DFT results

[PBE0-D3(BJ)] gas-phase reaction Zr(NEtMe)4 + H2O → Zr(NEtMe)3(OH) + HNEtMe: absolute wavenumber of the transition state's imaginary normal mode = 400 1/cm, length of the O-H bond being cleaved at the first-order saddle point = 1.094 Å, length of the Zr-N bond being cleaved at the first-order saddle point = 2.235 Å, interatomic distance between nitrogen and hydrogen in the transition state, for the bond that forms = 1.461 Å, interatomic distance between zirconium and oxygen in the transition state, for the bond that forms = 2.372 Å
[PBE0-D3(BJ)] gas-phase reaction NiHI → Ni + HI: absolute wavenumber of the transition state's imaginary normal mode = 119 1/cm, length of the Ni-H bond being cleaved at the first-order saddle point = 1.639 Å, length of the Ni-I bond being cleaved at the first-order saddle point = 3.314 Å, interatomic distance between iodine and hydrogen in the transition state, for the bond that forms = 1.775 Å
[PBE0-D3(BJ)] the gas-phase reaction ZnH(OtBu) → ZnH(OH) + Me2C=CH2: absolute wavenumber of the transition state's imaginary normal mode = 1828 1/cm, length of the C-H bond being cleaved at the first-order saddle point = 1.351 Å, length of the O-C bond being cleaved at the first-order saddle point = 1.943 Å, interatomic distance between oxygen and hydrogen in the transition state, for the bond that forms = 1.272 Å
[ωB97M-V] the gas-phase reaction In(iPr-fmd)3 + H2O → In(OH)(iPr-fmd)2 + HiPr-fmd, iPr-fmd: N,N'-diisopropylformamidinato: absolute wavenumber of the transition state's imaginary normal mode = 232 1/cm, length of the O-H bond being cleaved at the first-order saddle point = 1.114 Å, length of the In-N bond being cleaved at the first-order saddle point = 3.362 Å, interatomic distance between nitrogen and hydrogen in the transition state, for the bond that forms = 1.386 Å, interatomic distance between indium and oxygen in the transition state, for the bond that forms = 2.222 Å
[PBE0-D3(BJ)] gas-phase reaction CoCp(cod) + NH3 → Co(NH2)(cod) + CpH, cod: 1,5-cyclooctadiene: absolute wavenumber of the transition state's imaginary normal mode = 585 1/cm, length of the N-H bond being cleaved at the first-order saddle point = 1.641 Å, length of the Co-C bond being cleaved at the first-order saddle point = 3.419 Å, interatomic distance between carbon and hydrogen in the transition state, for the bond that forms = 1.213 Å, interatomic distance between cobalt and nitrogen in the transition state, for the bond that forms = 1.875 Å
[PBE0-D3(BJ)] gas-phase reaction vtms → Si(CH2)(CH3)2 + C2H4, vtms: vinyltrimethylsilane, SiC5H12: modulus of the imaginary harmonic frequency of the transition structure = 1193 1/cm, transition-state C–H bond length for the bond being broken = 1.793 Å, transition-state Si–C bond length for the bond being broken = 2.208 Å, C-H separation at the saddle point for the nascent bond = 1.289 Å
[PBE0-D3(BJ)] the gas-phase reaction ZnEtCl → ZnHCl + C2H4: absolute wavenumber of the transition state's imaginary normal mode = 837 1/cm, length of the C-H bond being cleaved at the first-order saddle point = 1.678 Å, length of the Zn-C bond being cleaved at the first-order saddle point = 2.064 Å, interatomic distance between zinc and hydrogen in the transition state, for the bond that forms = 1.663 Å
[PBE0-D3(BJ)] gas-phase reaction Bi(NEtMe)3 → Bi(NHMe)(NEtMe)2 + C2H4: absolute wavenumber of the transition state's imaginary normal mode = 1143 1/cm, length of the C-H bond being cleaved at the first-order saddle point = 1.681 Å, length of the N-C bond being cleaved at the first-order saddle point = 1.538 Å, interatomic distance between nitrogen and hydrogen in the transition state, for the bond that forms = 1.158 Å
[PBE0-D3(BJ)] gas-phase reaction CdEt2 → CdHEt + C2H4: absolute wavenumber of the transition state's imaginary normal mode = 935 1/cm, length of the C-H bond being cleaved at the first-order saddle point = 1.652 Å, length of the Cd-C bond being cleaved at the first-order saddle point = 2.340 Å, interatomic distance between cadmium and hydrogen in the transition state, for the bond that forms = 1.861 Å
[PBE0-D3(BJ)] gas-phase reaction Ti(NEt2)4 + HF → TiF(NEt2)3 + HNEt2: absolute wavenumber of the transition state's imaginary normal mode = 188 1/cm, length of the F-H bond being cleaved at the first-order saddle point = 1.212 Å, length of the Ti-N bond being cleaved at the first-order saddle point = 2.098 Å, interatomic distance between nitrogen and hydrogen in the transition state, for the bond that forms = 1.195 Å, interatomic distance between titanium and fluorine in the transition state, for the bond that forms = 2.820 Å
[PBE0-D3(BJ)] gas-phase reaction Rh(C5Me5)(CO)2 + H2 → RhH(CO)2 + C5Me5H: absolute wavenumber of the transition state's imaginary normal mode = 1023 1/cm, TS H-H distance (bond cleaved) = 1.052 Å, length of the Rh-C bond being cleaved at the first-order saddle point = 2.841 Å, interatomic distance between carbon and hydrogen in the transition state, for the bond that forms = 1.476 Å, interatomic distance between rhodium and hydrogen in the transition state, for the bond that forms = 1.681 Å
[PBE0-D3(BJ)] the gas-phase reaction SiEt4 + H2S → SiEt3(SH) + C2H6: absolute wavenumber of the transition state's imaginary normal mode = 438 1/cm, length of the S-H bond being cleaved at the first-order saddle point = 1.916 Å, length of the Si-C bond being cleaved at the first-order saddle point = 2.226 Å, interatomic distance between carbon and hydrogen in the transition state, for the bond that forms = 1.255 Å, interatomic distance between silicon and sulfur in the transition state, for the bond that forms = 2.836 Å
[PBE0-D3(BJ)] gas-phase reaction TiH(NEtMe)3 → Ti(NEtMe)2 + HNEtMe: absolute wavenumber of the transition state's imaginary normal mode = 1234 1/cm, length of the Ti-H bond being cleaved at the first-order saddle point = 1.867 Å, length of the Ti-N bond being cleaved at the first-order saddle point = 1.998 Å, interatomic distance between nitrogen and hydrogen in the transition state, for the bond that forms = 1.308 Å
[PBE0-D3(BJ)] gas-phase reaction ZnMe(NEt2) → ZnMe(NHEt) + C2H4: absolute wavenumber of the transition state's imaginary normal mode = 1034 1/cm, length of the C-H bond being cleaved at the first-order saddle point = 1.700 Å, length of the N-C bond being cleaved at the first-order saddle point = 1.545 Å, interatomic distance between nitrogen and hydrogen in the transition state, for the bond that forms = 1.151 Å
[PBE0-D3(BJ)] the gas-phase reaction InMe2(OiPr) + H2O → InMe2(OH) + iPrOH: absolute wavenumber of the transition state's imaginary normal mode = 748 1/cm, length of the O-H bond being cleaved at the first-order saddle point = 1.193 Å, length of the In-O bond being cleaved at the first-order saddle point = 2.198 Å, interatomic distance between oxygen and hydrogen in the transition state, for the bond that forms = 1.231 Å, interatomic distance between indium and oxygen in the transition state, for the bond that forms = 2.228 Å
[ωB97M-V] gas-phase reaction W(OtBu)5 → W(OH)(OtBu)4 + Me2C=CH2: absolute wavenumber of the transition state's imaginary normal mode = 388 1/cm, length of the C-H bond being cleaved at the first-order saddle point = 1.177 Å, length of the O-C bond being cleaved at the first-order saddle point = 2.860 Å, interatomic distance between oxygen and hydrogen in the transition state, for the bond that forms = 1.629 Å
[PBE0-D3(BJ)] the gas-phase reaction Ir(thd)(C2H4)2 + H2 → IrH(C2H4)2 + Hthd, thd: 2,2,6,6-tetramethyl-3,5-heptanedionato: absolute wavenumber of the transition state's imaginary normal mode = 423 1/cm, TS H-H distance (bond cleaved) = 0.908 Å, length of the Ir-O bond being cleaved at the first-order saddle point = 2.919 Å, interatomic distance between oxygen and hydrogen in the transition state, for the bond that forms = 1.488 Å, interatomic distance between iridium and hydrogen in the transition state, for the bond that forms = 1.734 Å
[PBE0-D3(BJ)] gas-phase reaction Sn(OiPr)4 → SnH(OiPr)3 + Me2CO: absolute wavenumber of the transition state's imaginary normal mode = 728 1/cm, length of the C-H bond being cleaved at the first-order saddle point = 1.581 Å, length of the Sn-O bond being cleaved at the first-order saddle point = 2.194 Å, interatomic distance between tin and hydrogen in the transition state, for the bond that forms = 1.862 Å
[PBE0-D3(BJ)] gas-phase reaction La(iPr)3 → LaH(iPr)2 + propene: absolute wavenumber of the transition state's imaginary normal mode = 143 1/cm, length of the C-H bond being cleaved at the first-order saddle point = 2.131 Å, length of the La-C bond being cleaved at the first-order saddle point = 2.764 Å, interatomic distance between lanthanum and hydrogen in the transition state, for the bond that forms = 2.144 Å
[PBE0-D3(BJ)] gas-phase reaction Hf(nPr)(OMe)3 → HfH(OMe)3 + propene: absolute wavenumber of the transition state's imaginary normal mode = 385 1/cm, length of the C-H bond being cleaved at the first-order saddle point = 1.738 Å, length of the Hf-C bond being cleaved at the first-order saddle point = 2.475 Å, interatomic distance between hafnium and hydrogen in the transition state, for the bond that forms = 1.904 Å
[PBE0-D3(BJ)] gas-phase reaction AlMe2(NHiPr) → AlHMe2 + HN=CMe2: absolute wavenumber of the transition state's imaginary normal mode = 471 1/cm, length of the C-H bond being cleaved at the first-order saddle point = 1.838 Å, length of the Al-N bond being cleaved at the first-order saddle point = 1.981 Å, interatomic distance between aluminum and hydrogen in the transition state, for the bond that forms = 1.689 Å
[PBE0-D3(BJ)] the gas-phase reaction InEtCl2 → InHCl2 + C2H4: absolute wavenumber of the transition state's imaginary normal mode = 974 1/cm, length of the C-H bond being cleaved at the first-order saddle point = 1.687 Å, length of the In-C bond being cleaved at the first-order saddle point = 2.286 Å, interatomic distance between indium and hydrogen in the transition state, for the bond that forms = 1.859 Å
[PBE0-D3(BJ)] gas-phase reaction Ti(OMe)4 + H2S → Ti(OMe)3(SH) + MeOH: absolute wavenumber of the transition state's imaginary normal mode = 849 1/cm, length of the S-H bond being cleaved at the first-order saddle point = 1.585 Å, length of the Ti-O bond being cleaved at the first-order saddle point = 1.958 Å, interatomic distance between oxygen and hydrogen in the transition state, for the bond that forms = 1.248 Å, interatomic distance between titanium and sulfur in the transition state, for the bond that forms = 2.877 Å
[PBE0-D3(BJ)] gas-phase reaction HfCl3(NEtMe) → HfHCl3 + MeN=CHMe: absolute wavenumber of the transition state's imaginary normal mode = 235 1/cm, length of the C-H bond being cleaved at the first-order saddle point = 2.025 Å, length of the Hf-N bond being cleaved at the first-order saddle point = 2.299 Å, interatomic distance between hafnium and hydrogen in the transition state, for the bond that forms = 1.872 Å